First-principles data

* BiF5 (I4/m), Ir substituting for Bi, 1 in 4: PBE+D3(BJ) a-axis lattice constant 6.610 Å, c 4.282 Å, doped-site bond distance d$_{avg}$, averaged over the 6 nearest neighbours 1.899 Å, atomic volume change ΔΩ/Ω$_0$ -1.635 %